Computed values

Within harmonic transition-state theory on r2SCAN+rVV10//rev-vdW-DF2, the reaction AlH3(N(CH3)3)* → AlH2(N(CH3)3)* + H* on Mo(110) precovered with 5.3 Br per nm² (1.12 nm² of surface per periodic cell) (remark: the same calculation in rev-vdW-DF2 missed its lab check on clean surfaces' barriers; the layer rearranges into a higher form than its reference, and a lower one may exist; may be too fast, as any rise to the separated fragments isn't counted) is found to have a log10 γ (reaction probability per gas-phase collision with the surface, no blocking by the layer, 300 °C) of 0.0. the reaction Ru(EtCp)(dmpd)* → Ru(cyclo[C(CHCH3)CHCHCHCH])(dmpd)* + H* on Ru(0001) precovered with 7.5 O per nm² (1.59 nm² cell, dmpd: 2,4-dimethylpentadienyl) was studied in harmonic transition-state theory on optB88-vdW//rev-vdW-DF2 (remark: the same calculation in rev-vdW-DF2 missed its lab check on clean surfaces' barriers; the barrier may be too high, as the path starts above the reactants' lowest state; any barrier to entering the layer is left out; may be too fast, as any rise to the separated fragments isn't counted), where its log10 γ (reaction probability per gas-phase collision with the surface, no blocking by the layer, 300 °C) equals 0.0.